DFT results

crystal; symmetry; system; functional; remark; result
Si₅C₃SnGe; Cm; -; DFT (PBEsol); -; computed VBM–CBM gap 0.0 eV
V6Mo; R-3; -3% biaxial strain in the (0001) plane; MACE-MPA-0 (machine-learned potential); without LO-TO splitting; highest Γ-point phonon frequency 264 1/cm
ST12 Ge; -; -; HSE06 hybrid DFT; -; computed VBM–CBM gap 1.0 eV
SrCr2Sb2; P-3m1; -; HSE12s; -; compression modulus 45 GPa
In₄AsP₃; Pm3̄m; [110] axis strained uniaxially by -2%; DFT (PBEsol); without LO-TO splitting; highest Γ-point phonon frequency 247 1/cm
SrCaSn3O8; Cm; -; r2SCAN meta-GGA; -; electron band mass 0.37 mₑ
Mo₂SrBaO₈; Pm; -0.8% (100) biaxial strain; DFT (PBEsol); -; "strain-induced change in total energy 0.304 meV per atom; mean biaxial stress (tension positive) -0.380 GPa"
CdSc₂Mg; Fm3̄m; lattice parameters set to MgSc₂In values; r2SCAN meta-GGA; -; intrinsic resistivity at 300 K 35 μΩ-cm
Co₅Cr; P4/mmm; -; DFT (PBEsol); -; compression modulus 227 GPa
Al₃In₂P₅; I4̄m2; -; TM; -; orientationally averaged effective hole mass (harmonic average) 0.306 mₑ
MgZr₂ScN; P4/mmm; lattice parameters set to ScZr₂ZnN values; PET-OMat-S (machine-learned potential); -; min. optical phonon freq. at Γ (imag. as negative) 178.8 1/cm
Zn₂CdS₂Se; R3m; -; PET-OMAD-S (machine-learned potential); without LO-TO splitting; highest Γ-point phonon frequency 318 1/cm